Computed values

When Sc5Hf3Hg3B12N (P3m1) is calculated with r2SCAN meta-GGA, the Wulff-averaged surface energy is 1.09 J/m^2, the Wulff area ratio A_{hkl}/A_total for the dominant form is 66 %, the flatness of the Wulff construction is 4.32, the crystal elongation from the Wulff construction is 1 and the energy of formation for a particle 5 nanometres in size is -0.790 eV per atom.
We ran HSEsol on Ga₁₈InLa₅Ca₆O₆S₃₆ (P1) and found that its net magnetization is 0.00 μB/atom.
We ran r2SCAN meta-GGA on AlLiSi₂N₄ (Pmn2₁) and found that its ρ is 3.14 g/cm3, its E_hull (compound itself excluded from the hull) is 39 meV per atom and its cohesion energy is 5.57 eV per atom.
We ran r2SCAN+rVV10 on CdRaSiTe₄ (Ama2) and found that its net magnetization is 0.00 μB/atom.
When AgGeTeO6 (C2) is calculated with r2SCAN meta-GGA, the ρ is 6.24 g/cm3, the E_hull (compound itself excluded from the hull) is 13 meV per atom and the cohesion energy is 3.97 eV per atom.
When TiZr₂Pb₃O₁₂ (P2/c) is calculated with a fit to the RPA's screening (on r2SCAN's bands), the reciprocal screening length is 1.38 Å⁻¹.
When CdSnO₄H₂ (C2/m) is calculated with r2SCAN meta-GGA, the ρ is 5.50 g/cm3, the E_hull (compound itself excluded from the hull) is 23 meV per atom and the cohesion energy is 3.95 eV per atom.
We ran DFT (PBEsol) on TaGaBaK₂N₄ (Pnna) and found that its compression modulus is 57 GPa.
We ran RPBE on a (001)-oriented surface of AlNi₇P (Pmmm) (remark: relaxed again to a volume 10% larger than its try's) and found that its DFT (RPBE) adsorption energy for N* is -0.45 eV.
We ran r2SCAN meta-GGA on Hf₄SbTe (P4/nmm) and found that its net magnetization is 0.00 μB/atom.
When VO₅As (Cc) is calculated with r2SCAN+rVV10, the ρ is 4.03 g/cm3, the E_hull (compound itself excluded from the hull) is -20 meV per atom and the cohesion energy is 5.08 eV per atom.
When AlGeAsO₆ (Pmn2₁) is calculated with r2SCAN+rVV10, the heat of formation is -2.10 eV per atom.